Calculated properties

Within DFT-HSE06, monoclinic MgAu₂F₁₂ in C2/c, no. 15 is found to have a calculated bandgap of 4.11 eV.
monoclinic NpV₂O₆ in C2/m, no. 12 was studied in DFT-HSE06, where its calculated bandgap equals 2.36 eV.
Within DFT-HSE06, rhombohedral NaNdSe₂ in R-3m, no. 166 (remark: 4f levels left out) is found to have a calculated bandgap of 2.52 eV.
Within DFT-HSE06, GdSeCl in Pmmn is found to have a calculated bandgap of 3.32 eV.
Within DFT-HSE06, rhombohedral Np₃CmO₈ in R-3m, no. 166 is found to have a calculated bandgap of 1.63 eV.
orthorhombic NbBr₂F₂ in Immm, no. 71 was studied in DFT-HSE06, where its calculated bandgap equals 2.86 eV.
Within DFT-HSE06, RbPbSmBr6 in P-31c (remark: 4f levels left out) is found to have a calculated bandgap of 5.00 eV.
tetragonal NaAlSi in P4/nmm, no. 129 was studied in DFT-r2SCAN, where its calculated bandgap equals 0.00 eV. As measured, it has a band gap of 0 eV (a metal, no gap).